Simulation summary

crystal & case & theory & remark & result \\
\hline
gaseous GeCl2(OH2) & name: aquadichlorogermanium & ωB97M-V//ωB97X-D3(BJ) & - & Ge 4p contribution to the orbital occupied by the extra electron in the fragmented anion 86 %; Cl 3p contribution to the orbital occupied by the extra electron in the fragmented anion 11 %; spatial extent (rms radius) of the excess-electron orbital in the fragmented anion 1.9 Å \\
gaseous GeH2(SMe2) & name: (dimethyl sulfide)dihydridogermanium & ωB97M-V//ωB97X-D3(BJ) & - & Ge 4p contribution to the orbital occupied by the extra electron in the fragmented anion 99 %; spatial extent (rms radius) of the excess-electron orbital in the fragmented anion 2.0 Å \\
gaseous GeMe3Cl & name: chlorotrimethylgermane & ωB97M-V//ωB97X-D3(BJ) & the ion is at best metastable & Ge 4p contribution to the orbital occupied by the extra electron in the fragmented anion 66 %; C 2p contribution to the orbital occupied by the extra electron in the fragmented anion 12 %; H 1s contribution to the orbital occupied by the extra electron in the fragmented anion 9 %; Ge 4s contribution to the orbital occupied by the extra electron in the fragmented anion 9 %; spatial extent (rms radius) of the excess-electron orbital in the fragmented anion 1.9 Å \\
gaseous GeH2(NMe3) & name: dihydrido(trimethylamine)germanium & ωB97M-V//ωB97X-D3(BJ) & - & Ge 4p contribution to the orbital occupied by the extra electron in the fragmented anion 99 %; spatial extent (rms radius) of the excess-electron orbital in the fragmented anion 2.0 Å \\